Computed values

| Crystal | Symmetry | System | Theory | Result |
|---|---|---|---|---|
| Y-Rh-Au compound Y3Rh2Au3 | - | (10-10)-oriented film, thickness t ≈ 12 Å (ordered-cell indices), Pd substitution at the outermost Rh sites | GGA-PBEsol | mean distance to the nearest neighbour 2.807 Å; height between the outermost atoms 10.53 Å; distance from a replaced site to the nearest atom of the rest of the film 2.796 Å |
| Y-Zn-Al compound Y3Zn9Al2 | C2/m, no. 12 | - | HISS | density of states within about 0.4 eV of the Fermi level 0.349 states/eV per atom |
| perovskite LaInO3 | - | Y replacing In, 1 in every 8 substituted | HSE | lattice constant a 5.958 Å; lattice constant b 8.281 Å; lattice constant c 5.733 Å; mean distance from the doped site to its 6 nearest neighbours 2.228 Å; change in volume per atom 1.065 % |
| In2AlAsSb2 | P3m1, no. 156 | - | HSE | computed gap between filled and empty levels 0.086 eV |